DFT results

Si2H6 adsorbed on the Si-terminated C54 TiSi2(111) surface | detailed balance with unit sticking on r2SCAN+rVV10//rev-vdW-DF2 (remark: the same calculation in rev-vdW-DF2 missed its lab check on binding energies; some starts fell apart, so it may be short-lived) | log10 of the desorption rate constant in s⁻¹ (200 °C) 9.8 | log10 of the desorption rate constant in s⁻¹ (300 °C) 10.9 | log10 of the desorption rate constant in s⁻¹ (400 °C) 11.6
the gas-phase reaction V(OEt)4 → V(OEt)3 + OEt | a collision-limit estimate on ωB97M(2)//PBE0-D3(BJ) (remark: not checked against measurements) | log10 of an upper bound on the high-pressure rate constant in s⁻¹ (200 °C) -18.8 | log10 of an upper bound on the high-pressure rate constant in s⁻¹ (300 °C) -11.9 | log10 of an upper bound on the high-pressure rate constant in s⁻¹ (400 °C) -7.0
wurtzite Al0.83Sc0.17N with Ga on 8.33% of the cation sites, stress-free, one quasi-random Al36Sc8Ga4N48 cell, single domain | LDA (remark: the same calculation in r2SCAN+rVV10 missed its lab check) | piezoelectric constant d33 11.5 pm/V | piezoelectric constant d31 -4.5 pm/V | piezoelectric constant d15 -3.2 pm/V | piezoelectric constant d33,f of a clamped film (along c) 7.31 pm/V
gaseous Rh(O2CH)2, name: bis(formato)rhodium | ωB97M-V without VV10//ωB97X-D3(BJ) (remark: not checked against measurements) | mean static electronic polarizability 9.62 Å³
P(OMe)3 adsorbed on α-cristobalite SiO2(101) with 4.9 single silanols per nm², associative (non-dissociative) adsorption at 0.61 nm⁻² | rev-vdW-DF2//r2SCAN+rVV10 (remark: the same calculation in r2SCAN+rVV10 missed its lab check) | adsorption energy (negative if bound) -0.76 eV
gaseous NH2Cl, name: chloroamine | CCSD(T)//ωB97X-D3(BJ) (remark: not checked against measurements) | adiabatic ionization energy 9.63 eV | adiabatic electron affinity (the anion is in loosely held pieces) 1.46 eV | anion vertical detachment energy (the anion is in loosely held pieces) 4.04 eV
sapphire (Al2O3), oxygen-carbon pair (O_i–C_Al), charge +1, atom: O with 1 C at 1.41 Å and 1 O at 1.47 Å, part of the defect | r2SCAN | Bader charge of O (ground state) -0.55 e | change in the Bader charge of O (from the perfect crystal) 1.12 e
3C-SiC (F-43m), La on C's site | HSE06 | distance from the La atom to its nearest neighbour, Si (charge +2) 2.53 Å | displacement of the La atom from the lattice site (charge +2) 0.84 Å | distance from the La atom to its nearest neighbour, C (charge +1) 2.53 Å | displacement of the La atom from the lattice site (charge +1) 0.82 Å | distance from the La atom to its nearest neighbour, C (charge 0) 2.53 Å | displacement of the La atom from the lattice site (charge 0) 0.82 Å
Si, boron-aluminum pair (B_Si–Al_Si), energetically preferred configuration in each charge state | HSE06 | transition level above valence band (0/-1) 0.09 eV | pressure coefficient of the transition level's height above the valence band (0/-1) -9 meV/GPa | pressure coefficient of the transition level's depth below the conduction band (0/-1) -9 meV/GPa
decomposition of surface-bound CHNC(CH3)NC to surface-bound CNC(CH3)NC and hydrogen adatom on Ru(0001) | rev-vdW-DF2 (remark: not checked against measurements) | reaction energy (each species adsorbed separately) -0.25 eV
tungsten silicide WSi2 (I4/mmm, no. 139), substitutional platinum on the tungsten site | PBEsol (remark: not checked against measurements) | formation energy relative to that of Pt's most stable site (extreme W-rich limit, where a native defect costs no energy) 3.86 eV | formation energy relative to that of Pt's most stable site (extreme Si-rich limit, where a native defect costs no energy) 0.00 eV | formation energy relative to that of Pt's most stable site (chemical potentials midway between their two extremes) 0.00 eV
clean Pt(111), O atom (in C5MoO5; bonded to C; O-C 1.16 Å; one of 3 alike) of the adsorbed product of the step Mo(CO)6 → Mo(CO)5* + CO*, 0.94 nm⁻² coverage | RPBE ΔSCF on r2SCAN+rVV10 geometries (remark: not checked against measurements; the program warned about the relaxation's electronic state; the product may have lower forms) | core-level O 1s binding-energy shift (relative to O bonded to C in gaseous hexacarbonylmolybdenum, after adding the adsorbate-free surface's work function) -3.06 eV
amorphous Si3N4 surface with 4.3 NH2 and 4.3 NH groups per nm², C atom (bonded to H and 2 C; one of 4 alike) of intact adsorbed MgCp2, 0.86 nm⁻² coverage | HSE06 ΔSCF on r2SCAN+rVV10 geometries (remark: its lab check passed, but had no case like this; one small patch, and a learned potential made the glass; the surface is metastable, as it has a lower form; partly dissociated, with a bond stretched by over 18%) | core-level C 1s binding energy (from the vacuum level of the adsorbate-free surface, calibrated to one measured line) 287.25 eV
OH-terminated m-HfO2(-111) (terminal OH: 2.3 nm⁻², bridging OH: 2.3 nm⁻²), Cl atom (bonded to Si, and to Hf of the surface) of intact adsorbed SiMe3Cl, 0.76 nm⁻² coverage | HSE06 ΔSCF on r2SCAN+rVV10 geometries (remark: its lab check passed, but had no case like this; at best metastable, as a reacted form is lower) | core-level Cl 2p3/2 binding energy (from the vacuum level of the adsorbate-free surface, calibrated to one measured line) 205.26 eV
the reaction RuHF4* + H* → RuF4* + H2* on Al-terminated RuAl(100) | optB88-vdW//rev-vdW-DF2 (remark: this method puts whole depositions too far uphill) | reaction energy (each species adsorbed separately) 0.15 eV
amorphous oxide of Ga and Zn in the atomic ratio 1:2, Zn atom (bonded to 4 O; 3.13 Å from the defect) at interstitial H (charge +1; as a hydroxyl; nearest metals Zn at 2.3 Å, Ga at 2.4 Å, Ga at 2.8 Å, Zn at 3.0 Å and Zn at 3.1 Å) | r2SCAN (remark: not checked against measurements; a learned potential made the glass; includes a lasting rearrangement of the glass; without the cell's charged background, about 0.2 eV higher per unit of positive charge; with the core hole its sign may differ) | initial-state Zn 1s binding-energy shift (relative to its element's mean in the defect-free film) 0.20 eV | initial-state Zn 1s binding-energy shift (relative to the same atom without the defect) 0.01 eV